First-principles data

Calculations on acetic acid adsorbed on bare tetragonal W2N(001), of the β-Mo2N type (intact molecule, surface coverage 0.68 nm^-2) with r2SCAN+rVV10 (remark: the surface is metastable, as it has a lower form; at best metastable, as a reacted form is lower in r2SCAN+rVV10) yield a shortest C_ads–W_surf bond distance of 2.25 Å, a shortest O_ads–W_surf bond distance of 2.00 Å, a largest C-O bond length change, adsorbed minus free molecule of 0.219 Å, a largest Δd(C-C) on adsorption of 0.010 Å and a largest C-H bond length change, adsorbed minus free molecule of 0.007 Å.